DFT results

We ran r2SCAN+rVV10 on benzotriazole adsorbed on amorphous SiO2 with 4.1 Si-CH3 per nm² (coverage 0.69 per nm², intact) (remark: one small patch, and a learned potential made the glass) and found that its slab deformation energy is 0.08 eV, its adsorbate deformation energy is 0.01 eV, its adsorbate-slab interaction energy, excluding deformation energies is -0.97 eV and its E_ads,nl (nonlocal dispersion part of the adsorption energy) is -0.58 eV.
We ran r2SCAN+rVV10 on HfI4 adsorbate on non-crystalline HfO2 with an areal density of 6.7 OH groups per nm² (molecular adsorption, coverage 0.84 nm⁻²) (remark: one small patch, and a learned potential made the glass) and found that its slab deformation energy is 1.57 eV, its adsorbate deformation energy is 1.58 eV, its adsorbate-slab interaction energy, excluding deformation energies is -6.08 eV, its E_ads,nl (nonlocal dispersion part of the adsorption energy) is -0.71 eV, its zero-point energy change upon adsorption (ΔZPE) is 0.01 eV and its highest harmonic vibrational frequency of the adsorbate is 194 cm⁻¹.